Compound & Case & Method & Shortest hydrogen bond (O-H···O, from the surface's H to the acceptor) [Å] & Largest change in Ga-O bond length on adsorption [Å] & Largest change in C-O bond length on adsorption [Å] & Largest change in C-C bond length on adsorption [Å] \\
\hline
Ga(acac)3 adsorbed on α-cristobalite SiO2(101) with 4.9 single silanols per nm² & molecular adsorption, coverage 0.61 nm⁻² & r2SCAN+rVV10 & 1.74 & 0.049 & 0.016 & -0.012 \\